Calculated properties

RPBE gives Sr2TiMoTe6 [P-3m1] an average DOS within approximately ±0.2 eV of the Fermi level of 0.713 states/eV per atom.
DFT (PBE) gives monoclinic Ge2 Ni1 Pd1 [P2₁/m] (+0.5% biaxial strain parallel to (001)) an average DOS within approximately ±0.2 eV of the Fermi level of 0.364 states/eV per atom, an E_strained − E_unstrained of 0.335 meV/atom and an average in-plane stress (σ_xx + σ_yy)/2 (tensile > 0) of 0.819 GPa.
rev-vdW-DF2 predicts that monoclinic ordered Ta₀.₂Nb₀.₈N [Cm] (-1.5% biaxial strain parallel to (001)) has an average DOS within approximately ±0.2 eV of the Fermi level of 0.109 states/eV per atom.
revPBE predicts that TiCoNi2Ge4 [Pm] has an average DOS within approximately ±0.2 eV of the Fermi level of 0.649 states/eV per atom.
DFT-LDA predicts that hexagonal Mo1 N2 Ti1 [P6₃/mmc] has an average DOS within approximately ±0.2 eV of the Fermi level of 0.405 states/eV per atom.
AM05 gives tetragonal Co3 Cu3 Pt2 [P4mm] an average DOS within approximately ±0.2 eV of the Fermi level of 0.867 states/eV per atom, a spin polarisation near the Fermi level of -57.69 % and a maximum local spin moment of 1.837 μB.
WC gives cubic Ag2 Mg1 Sc1 [Fm-3m] (-3.6% biaxial strain parallel to (110)) an average DOS within approximately ±0.2 eV of the Fermi level of 0.654 states/eV per atom and an avg. Fermi velocity v_F of 5.073 10⁵ m/s.
DFT-LDA gives hexagonal molybdenum mononitride [P6₃/mmc] an average DOS within approximately ±0.2 eV of the Fermi level of 0.397 states/eV per atom.
DFT (PBEsol) predicts that hexagonal C4 Hf1 Nb2 Ta1 [P-6m2] (uniaxial strain ε = -2.25% along [0001]) has an average DOS within approximately ±0.2 eV of the Fermi level of 0.317 states/eV per atom.
SCAN gives Ti3W2Cu5 [P3m1] (at 10 GPa) (remark: doubtful: the average over energy may be far from the value at the Fermi level itself, and can even change the other way) an average DOS within approximately ±0.2 eV of the Fermi level of 0.861 states/eV per atom.
revTPSS gives Ba2FeNbO6 [P4/mmm] (+3% biaxial strain in the (001) plane, other dimensions held) (remark: not the ground state) an average DOS within approximately ±0.2 eV of the Fermi level of 0.204 states/eV per atom, a spin polarisation near the Fermi level of -45.82 % and a maximum local spin moment of 3.755 μB.
optB88-vdW predicts that orthorhombic ordered W₀.₅Mo₀.₅ [Cmm2] has an average DOS within approximately ±0.2 eV of the Fermi level of 0.539 states/eV per atom.